formula; system; functional; remark; ¹⁷O quadrupole coupling C_Q (eQV_zz/h) [MHz]; EFG tensor asymmetry
amorphous InGaZnO₄ (a-InGaZnO₄); "O atom (bonded to 3 In and 1 Zn; 2.82 Å from the defect) at an O vacancy (charge 0; the missing O was bonded to 3 In and 1 Ga; nearest metals Ga at 1.4 Å, In at 1.9 Å, In at 2.2 Å, In at 2.6 Å and Ga at 3.4 Å)"; r2SCAN; "such values missed their lab check; a learned potential made the glass"; 3.57; 0.23